| Formula | Symmetry | System | Method | Remark | Result |
|---|---|---|---|---|---|
| Sr2Cu3O4Cl2 | I4/mmm | (103) surface, ending in half a plane of Cu over O2Cl | r²SCAN | - | outer atoms move out from slab middle (Cu) 0.15 Å |
| half-Heusler ScPdSb | F-43m | Ge on Sb's site, in the growth that favours it most | r²SCAN with HSE06 band edges | - | formation energy with Fermi level at valence band top (charge 0) 0.14 eV; formation energy with Fermi level at valence band top (charge -1) 0.16 eV |
| trigonal Bi₂Mg₂Ba | P3̄m1 | O substituting for Bi (OBi) | r²SCAN+rVV10 with HSE06 band edges | - | transition level above valence band (+1/0) 0.52 eV; transition level below conduction band (+1/0) 0.60 eV; transition level above valence band (0/-1) 0.92 eV; transition level below conduction band (0/-1) 0.20 eV |
| monoclinic Sr₄O₄Se₃ | Pm | interstitial H atom (Hᵢ) | r²SCAN with HSE06 band edges | - | transition level above valence band (+1/0) 2.18 eV; transition level below conduction band (+1/0) 1.17 eV; transition level above valence band (0/-1) 2.18 eV; transition level below conduction band (0/-1) 1.17 eV |
| (YₓIn₁₋ₓ)₂O₃ (x = 0.25) | Ia3̄ | randomly mixed alloy | r²SCAN | - | volume 13.6 Å³ per atom |
| BaMo0.2Sn0.8(PO4)2 | C2/m | random alloy | r²SCAN+U | - | energy of formation -2.69 eV per atom |
| cubic Ga₅Bi₃O₁₂ | Ia3̄d | vanadium substituting for Ga, site 24d at 0.38 0 0.25 | r²SCAN with HSE06 band edges | further charges may be stable | transition level above valence band (+2/+1) 2.40 eV; transition level below conduction band (+2/+1) 2.00 eV; transition level above valence band (+1/0) 2.74 eV; transition level below conduction band (+1/0) 1.67 eV |
| Sr(BF4)3 | P63/m | (10-10) surface, ending in half a plane of F over half a plane of F and B | r²SCAN | The work function lies outside the usual range, so it may be wrong | work function 10.28 eV |
| tetragonal Cd₂GeSiAs₄ | I4̄ | one germanium and one silicon atom with their lattice sites swapped, charge: 0 | r²SCAN+rVV10 | - | energy to exchange two nearby atoms 0.02 eV |
| monoclinic ordered Hf₀.₅Zr₀.₅O₂ | Pc | complex formed by Al substituting for Zr and a missing O atom (AlZr–VO), an ordered alloy | r²SCAN | - | binding energy (positive if they attract) (Al_Zr(0) + v_O(+2) → Al_Zr–v_O(+2)) 0.89 eV; binding energy (positive if they attract) (Al_Zr(-1) + v_O(+2) → Al_Zr–v_O(+1)) 1.10 eV; binding energy (positive if they attract) (Al_Zr(-1) + v_O(+1) → Al_Zr–v_O(0)) 0.84 eV; binding energy (positive if they attract) (Al_Zr(-1) + v_O(0) → Al_Zr–v_O(-1)) 0.32 eV; binding energy (positive if they attract) (Al_Zr(-1) + v_O(-2) → Al_Zr–v_O(-3)) -0.43 eV |
| Dy2O3 | P-3m1 | Ca on Dy's site, in the growth that favours it most | r²SCAN with HSE06 band edges | - | formation energy with Fermi level at valence band top (charge +1) 1.14 eV; formation energy with Fermi level at valence band top (charge 0) 1.55 eV; formation energy with Fermi level at valence band top (charge -1) 2.30 eV |
| rutile MgF2 | P42/mnm | interstitial Mg | HSE06 | further charges may be stable | transition level above valence band (+2/0) 8.04 eV; transition level below conduction band (+2/0) 1.44 eV |
| ScF3 | Pm-3m | (100) surface, ending in half a plane of F over ScF2, from the bulk band edges | r²SCAN | - | electron affinity 4.00 eV |
| cubic ordered Cd₀.₂₅Zn₀.₇₅S | P4̄3m | (110) surface plane, outermost layer S, subsurface 2 Zn, from the bulk band edges | HSE06 | - | ionization potential 6.80 eV |
| WC-type ZrTe | - | dilute-limit Si incorporation | r²SCAN | it replaces Te | heat of solution at saturation 0.98 eV; change of volume -6.9 Å³ per solute atom |
| wurtzite GaN | - | complex formed by Sc substituting for Ga and an interstitial H atom (Sc_{Ga}–Hᵢ) | HSE06 | - | net spin moment (charge +1) 0 μB; net spin moment (charge -1) 0 μB |